First-principles data

Calculations on (cyclopentadienyl)tris(dimethylamido)hafnium adsorbed on a full inhibitor layer of butyl(dimethylamino)dimethylsilane (bound by SiMe2(nBu)(NMe2) + H* → SiC6H15* + C2H7N; 2.1 per nm²), less one molecule per cell, on a-SiO2 with a surface OH coverage of 4.1 per nm² (1.45 nm² surface unit cell) with HSE06-D3(BJ)//r2SCAN+rVV10 (remark: not checked against measurements; one patch of a glass that a learned potential made; the slab has a lower form) yield an adsorption energy of the intact molecule, negative when bound of -1.10 eV.